Computed values

Al8Mo3 (C2/m) / GGA-PBEsol (remark: not checked against measurements; it has a gap in HSE06, so may be no metal) / dimensionless electron–phonon coupling λ_el-ph: 0.0680 / λ_tr along a (xx): 0.0604 / λ_tr along b (yy): 0.0571 / λ_tr (zz): 0.0601 / ω_log: 28.2 meV
ScRu2 (P63/mmc) / r²SCAN (remark: not checked against measurements) / dimensionless electron–phonon coupling λ_el-ph: 0.947 / electron–phonon transport coupling parameter λ_tr for current along a: 0.898 / λ_tr along the c axis: 0.932 / ω_log: 14.9 meV
gamma-MoNi3, a < b setting / r²SCAN (remark: not checked against measurements) / dimensionless electron–phonon coupling λ_el-ph: 0.319 / electron–phonon transport coupling parameter λ_tr for current along a: 0.343 / λ_tr along the b axis: 0.311 / λ_tr along the c axis: 0.336 / ω_log: 21.8 meV
Re2C (P63/mmc) / GGA-PBEsol (remark: not checked against measurements) / dimensionless electron–phonon coupling λ_el-ph: 0.241 / electron–phonon transport coupling parameter λ_tr for current along a: 0.272 / λ_tr along the c axis: 0.268 / ω_log: 31.0 meV
Li2IrIn (F-43m) / RPBE (remark: not checked against measurements) / dimensionless electron–phonon coupling λ_el-ph: 0.265 / transport EPC constant λ_tr: 0.257 / ω_log: 10.8 meV
Au2InGa2 (P63/mmc) / GGA-PBEsol (remark: not checked against measurements) / dimensionless electron–phonon coupling λ_el-ph: 0.479 / electron–phonon transport coupling parameter λ_tr for current along a: 0.445 / λ_tr along the c axis: 0.480 / ω_log: 8.77 meV
CrB-type yttrium monosilicide (Cmcm) / r²SCAN (remark: not checked against measurements) / dimensionless electron–phonon coupling λ_el-ph: 0.267 / electron–phonon transport coupling parameter λ_tr for current along a: 0.288 / λ_tr along the b axis: 0.278 / λ_tr along the c axis: 0.336 / ω_log: 22.4 meV
B2 ScAg (Pm-3m) / RPBE (remark: not checked against measurements) / dimensionless electron–phonon coupling λ_el-ph: 0.314 / transport EPC constant λ_tr: 0.367 / ω_log: 11.1 meV